| compound | space group | system | functional | remark | result |
|---|---|---|---|---|---|
| NbCoNiAl | F-43m | - | PET-OMat-S (machine-learned potential) | - | volume 13.3 Å³ per atom |
| TaMoFe4 | - | film with its surfaces parallel to the (10-10) planes, ≈8 Å thick, Fe → Ru substitution at the outermost Fe sites | v2-sregTM | - | net magnetic moment 0.79 μB per atom |
| hexagonal perovskite Ba5Ta4O15 | - | Si_O (site 3 of 3), 1 of 15 replaced | TASK | doubtful: the moment doesn't fit the electron count, so bands are partly filled on this k-mesh | net spin moment of the cell 1.509 μB; largest spin moment on one atom 0.436 μB |
| Ca3Cu4Ga4 | I-43m | - | r2SCAN | - | volume 19.0 Å³ per atom |